First-principles data

Crystal, Space group, Functional, Result
Y2Pd3ZnSn4, P-4m2, DFT (r2SCAN), Bader volume averaged over Y sites 17.6 Å³; Bader volume averaged over Pd sites 23.2 Å³; Bader volume averaged over Zn sites 16.3 Å³; Bader volume averaged over Sn sites 23.4 Å³
Cs₇Au₅O₂, Immm, DFT (r2SCAN), Bader volume averaged over Cs sites 36.5 Å³; Bader volume averaged over Au sites 42.9 Å³; Bader volume averaged over O sites 16.0 Å³
Cs₄NaNp₃O₁₂, I4/mmm, r2SCAN+U, Bader volume averaged over Cs sites 29.4 Å³; Bader volume averaged over Na sites 9.6 Å³; Bader volume averaged over Np sites 14.0 Å³; Bader volume averaged over O sites 14.8 Å³
Y₂AgSi₃, Imm2, DFT (r2SCAN), Bader volume averaged over Y sites 16.0 Å³; Bader volume averaged over Ag sites 23.5 Å³; Bader volume averaged over Si sites 21.3 Å³
AcPd₃Au₂, P6/mmm, DFT (r2SCAN), Bader volume averaged over Ac sites 24.2 Å³; Bader volume averaged over Pd sites 18.8 Å³; Bader volume averaged over Au sites 20.0 Å³
Hf₄Ni₂SbAs, Pm, DFT (r2SCAN), Bader volume averaged over Hf sites 15.1 Å³; Bader volume averaged over Ni sites 18.3 Å³; Bader volume averaged over Sb sites 26.0 Å³; Bader volume averaged over As sites 22.1 Å³
Ti3Ni2Al3, P-62m, DFT (r2SCAN), Bader volume averaged over Ti sites 10.7 Å³; Bader volume averaged over Ni sites 18.7 Å³; Bader volume averaged over Al sites 16.1 Å³
CuMnSn₂Se₅, Cmc2₁, DFT (r2SCAN), Bader volume averaged over Cu sites 14.0 Å³; Bader volume averaged over Mn sites 11.3 Å³; Bader volume averaged over Sn sites 22.5 Å³; Bader volume averaged over Se sites 28.1 Å³
C₁₀H₁₄Cl₄N₄Zn, C2/c, r2SCAN+rVV10, Bader volume averaged over Zn sites 12.4 Å³; Bader volume averaged over C sites 10.1 Å³; Bader volume averaged over N sites 14.8 Å³; Bader volume averaged over H sites 4.8 Å³; Bader volume averaged over Cl sites 33.5 Å³
Y₄Rh₂IrCu, P4/mmm, DFT (r2SCAN), Bader volume averaged over Y sites 14.8 Å³; Bader volume averaged over Rh sites 26.2 Å³; Bader volume averaged over Ir sites 27.9 Å³; Bader volume averaged over Cu sites 21.9 Å³
LiAgUTe3, Cmcm, r2SCAN+rVV10, Bader volume averaged over Li sites 4.9 Å³; Bader volume averaged over Ag sites 21.6 Å³; Bader volume averaged over U sites 22.4 Å³; Bader volume averaged over Te sites 42.4 Å³
Mn₃RhTe₈, R3̄m, r2SCAN+rVV10, Bader volume averaged over Mn sites 12.1 Å³; Bader volume averaged over Rh sites 17.2 Å³; Bader volume averaged over Te sites 33.2 Å³
Tl4OBr2, P21/m, r2SCAN+rVV10, Bader volume averaged over Tl sites 30.4 Å³; Bader volume averaged over O sites 15.0 Å³; Bader volume averaged over Br sites 35.1 Å³
CeCoAl4, Pmma, DFT (r2SCAN), Bader volume averaged over Ce sites 21.8 Å³; Bader volume averaged over Co sites 29.7 Å³; Bader volume averaged over Al sites 13.4 Å³
Ti₃GaAl₂, Cmmm, DFT (r2SCAN), Bader volume averaged over Ti sites 12.6 Å³; Bader volume averaged over Ga sites 20.4 Å³; Bader volume averaged over Al sites 18.4 Å³
AgScSnS₃, Pnma, DFT (r2SCAN), Bader volume averaged over Ag sites 20.8 Å³; Bader volume averaged over Sc sites 10.8 Å³; Bader volume averaged over Sn sites 24.0 Å³; Bader volume averaged over S sites 26.2 Å³
RhPtZnAl, F-43m, DFT (r2SCAN), Bader volume averaged over Rh sites 18.1 Å³; Bader volume averaged over Pt sites 21.5 Å³; Bader volume averaged over Zn sites 9.9 Å³; Bader volume averaged over Al sites 5.1 Å³
CeGa₂H₂, P6/mmm, DFT (r2SCAN), Bader volume averaged over Ce sites 19.9 Å³; Bader volume averaged over Ga sites 17.9 Å³; Bader volume averaged over H sites 6.6 Å³
Zr₃Ru₂Si₄, C2/m, DFT (r2SCAN), Bader volume averaged over Zr sites 14.1 Å³; Bader volume averaged over Ru sites 19.3 Å³; Bader volume averaged over Si sites 16.7 Å³
LiMgPdSn, F4̄3m, DFT (r2SCAN), Bader volume averaged over Li sites 3.5 Å³; Bader volume averaged over Mg sites 6.4 Å³; Bader volume averaged over Pd sites 28.2 Å³; Bader volume averaged over Sn sites 29.2 Å³
Y₃Mg₃IrCu₂, P6̄2m, DFT (r2SCAN), Bader volume averaged over Y sites 17.9 Å³; Bader volume averaged over Mg sites 7.8 Å³; Bader volume averaged over Ir sites 45.9 Å³; Bader volume averaged over Cu sites 34.3 Å³
Co₄Ir₅, I4/mmm, DFT (r2SCAN), Bader volume averaged over Co sites 10.3 Å³; Bader volume averaged over Ir sites 15.1 Å³
LiNiAsO₄, Pnma, r2SCAN+U, Bader volume averaged over Li sites 3.0 Å³; Bader volume averaged over Ni sites 9.1 Å³; Bader volume averaged over As sites 7.5 Å³; Bader volume averaged over O sites 13.5 Å³
ZrAgAl₂, P4/mmm, DFT (r2SCAN), Bader volume averaged over Zr sites 15.8 Å³; Bader volume averaged over Ag sites 22.1 Å³; Bader volume averaged over Al sites 16.4 Å³